{"compound": "initially bare α-quartz SiO2(0001), closed by siloxane bridges, after adsorbing 7.0 HCl per nm²", "system": "1.44 nm² cell", "method": "r²SCAN+rVV10", "remark": "a rebuilt layer, which a real surface needn't reach", "number of broken back bonds per cell": 14}
{"compound": "breaking of the Si-Ge bond in a cluster model of SiGe, SiH2(GeH3)-GeH3, on reaction with NH2O⁻ in the aqueous phase", "system": "explicit solvation by 3 further H2O, 1 mol dm⁻³ etchant, by an associative mechanism", "method": "ωB97M-V/C-PCM//B3LYP-D4", "remark": "this method missed its lab check; the change with temperature is unreliable; ωB97M-V's barriers for Ge and SiGe are far above those from measured etch rates", "log₁₀(k_TST/s⁻¹) per bond (80 °C, [etchant] = 1 M)": 4.5}
{"compound": "the fourth transition state in the aqueous cleavage of the Si-N bond of Si(NH2)2F-NHSiH3 (a cluster model of silicon nitride) by acid hydrolysis with H3O⁺", "system": "4 further explicit waters, etchant at 1 mol/L, associative path; at this point: Si-N breaks", "method": "ωB97M-V/SMD//B3LYP-D4", "IAO charge on the central Si atom [e]": 1.94, "leaving-nitrogen IAO charge [e]": -1.03}
{"compound": "amorphous InZnO_x (In/Zn = 5/1)", "system": "O atom (bonded to 3 In; 3.21 Å from the defect) at an O vacancy (charge 0; the missing O was bonded to 3 In; nearest metals In at 1.9 Å, In at 2.5 Å, In at 2.5 Å, In at 3.1 Å and In at 3.3 Å)", "method": "HSE06 on r²SCAN geometries", "remark": "such values missed their lab check; a learned potential made the glass; it may ionize in a larger cell", "¹⁷O quadrupole coupling constant (C_Q) [MHz]": 3.37}
{"compound": "~4 Å melt-quenched TiO barrier between hcp Ru(0001) contacts", "system": "lowest-energy of 3 small samples, layers listed bottom to top, close-packed rows parallel", "method": "r²SCAN", "remark": "this method missed its lab check; a learned potential made the glass", "W_sep,rigid at the weakest cut [J m⁻²]": 3.34, "work of separation after relaxation at the weakest rigid cleavage plane [J m⁻²]": 1.50, "rigid work of separation between the lower Ru and the TiO [J m⁻²]": 4.25, "W_sep (rigid), TiO to upper Ru [J m⁻²]": 4.37}
{"compound": "the gas-phase reaction HfCl4 + SiH3OH → Hf(OSiH3)Cl3 + HCl", "system": "second reactant: a molecular model of a lone silanol, in its smallest model; surface modeled: silica", "method": "transition-state theory with Eckart tunneling on PW6B95-D3(BJ)//ωB97X-D3(BJ)", "remark": "not checked against measurements", "log₁₀ of the second-order rate constant (cm³ molecule⁻¹ s⁻¹) in the infinite-pressure limit at 100 °C": -14.1, "log₁₀ of the second-order rate constant (cm³ molecule⁻¹ s⁻¹) in the infinite-pressure limit at 200 °C": -14.2, "log₁₀ of the second-order rate constant (cm³ molecule⁻¹ s⁻¹) in the infinite-pressure limit at 300 °C": -14.1, "log₁₀ of the second-order rate constant (cm³ molecule⁻¹ s⁻¹) in the infinite-pressure limit at 400 °C": -14.1}
{"compound": "a-InGaZnO (In:Ga:Zn = 4:1:1)", "system": "In atom (bonded to 5 O; 3.73 Å from the defect) at interstitial H (charge -1; as H on metal; nearest metals Zn at 1.6 Å, In at 1.8 Å, In at 3.0 Å, Ga at 3.2 Å and In at 3.2 Å)", "method": "r²SCAN", "remark": "such values missed their lab check, which had only other elements; a learned potential made the glass; usually not the lowest form at this charge", "¹¹⁵In nuclear quadrupole coupling constant (C_Q) [MHz]": 113, "EFG asymmetry parameter η": 0.76}
{"compound": "layered hexagonal (held flat) Al0.75Sc0.25N with Y on 16.7% of the cation sites", "system": "clamped to the wurtzite phase's (0001) plane at -2% biaxial strain, one quasi-random Al28Sc12Y8N48 cell", "method": "r²SCAN+rVV10", "remark": "the same calculation in HSE06 missed its lab check", "calculated Eg (counting any defect levels) [eV]": 1.7}
{"compound": "amorphous InGaO_x (In/Ga = 3/1)", "system": "In atom (bonded to 5 O; 2.72 Å from the defect) at interstitial H (charge -1; as a hydroxyl; nearest metals In at 2.5 Å, In at 2.7 Å, In at 2.7 Å, In at 2.7 Å and In at 2.8 Å)", "method": "LAK on r²SCAN geometries", "remark": "such values missed their lab check, which had only other elements; a learned potential made the glass; it may ionize in a larger cell; metals trap two of the electrons, and in HSE06 such forms are almost never as stable as charge +1", "¹¹⁵In nuclear quadrupole coupling constant (C_Q) [MHz]": 275}
{"compound": "rs-MgO (16-f.u. supercell, 2 Mg replaced with Be)", "system": "one quasi-random cell, (111) film clamped to the lattice of NbN, space group P1, pseudocubic axes a ≤ b ≤ c", "method": "PBEsol", "remark": "not checked against measurements", "unit-cell dimension a [Å]": 4.285, "lattice constant b [Å]": 4.291, "lattice parameter c [Å]": 4.330, "V per formula unit [Å3]": 19.85, "maximum absolute deviation of the lattice angles α, β, γ from 90° [°]": 3.0}
{"compound": "dissociation of adsorbed AlI into adsorbed Al and I on the Al-terminated Al3Ti(110) surface", "method": "RPBE//rev-vdW-DF2", "remark": "this method puts whole depositions too far uphill", "reaction energy at infinite separation of the adsorbed species [eV]": 0.20}
{"compound": "copper at the Σ5 (210)[001] symmetric tilt grain boundary in fcc aluminum", "system": "Γ = 1/0.89 atoms/nm²", "method": "r²SCAN", "remark": "this method missed its lab check", "minimum segregation energy over all sites, relative to a substitutional site in bulk Al (negative if bound) [eV]": -0.57}
{"compound": "Ce dopant on the Hf site at the 180° (010) domain wall in orthorhombic Pca2_1 HfO2", "system": "no sign change of the tetragonal X2⁻ mode, polar layers in register, net charge 0, defect at fractional position (0, 0, 0) of the nonpolar parent, wall area 53 Å² per defect, wall migration by the shift-inside path (O stays in its cation tetrahedron)", "method": "HSE06 on r²SCAN+rVV10 geometries", "remark": "not checked against measurements", "Ea for the wall step through the defect, easier direction [eV]": 0.045, "barrier to the wall stepping through the defect in the less favorable direction [eV]": 0.277, "overall DW propagation barrier across the defect site (easier direction) [eV]": 0.482, "Ea for domain-wall motion past the defect (overall, hard direction) [eV]": 0.494, "ΔE‡ for motion of the undefected domain wall, same area of wall [eV]": 0.254}
{"compound": "tmeda adsorbed on Al/Ni-terminated NiAl(110)", "system": "tmeda: tetramethylethylenediamine", "method": "rev-vdW-DF2", "shortest N-Al distance (adsorbate N, surface Al) [Å]": 2.33, "length of the longest C-N bond within the adsorbed species [Å]": 1.49, "C–C bond length in the adsorbate [Å]": 1.52}
{"compound": "Si in place of one Ni atom 2.0 Å below the ferromagnetic Ni(111) surface", "method": "rev-vdW-DF2", "h_Si above the clean-surface top atomic plane [Å]": -1.98, "Si displacement from the ideal lattice site [Å]": 0.01, "shortest Si–Ni distance [Å]": 2.43, "AIM atomic charge q_Si [e]": 0.54, "change in the slab's magnetic moment [μB]": -2.9, "max. host atom displacement [Å]": 0.02}
{"compound": "Si(100)-(2×1)-H with singly H-terminated dimer atoms", "system": "reaction Si-H* + Si(nPr)Cl3 → Si-Si(nPr)Cl2* + HCl (ligand exchange on a hydrogen-ended surface), 1.18 nm² surface cell", "method": "rev-vdW-DF2//r²SCAN+rVV10", "remark": "not checked against measurements", "adsorption energy prior to reaction, negative for binding [eV]": -0.39, "reaction energy ΔE, separated reactants → separated products [eV]": 0.40, "reaction energy from separated reactants to adsorbed products, before desorption [eV]": 0.18, "E_des of the gaseous product [eV]": 0.22}